Y3PdIn2Al3 intermetallic (P-62m, #189) | SevenNet-l3i5 (machine-learned potential) | bulk modulus K: 73 GPa
calcium lead selenide (CaPbSe2) (R-3m, #166) | PBEsol | bulk modulus K: 53 GPa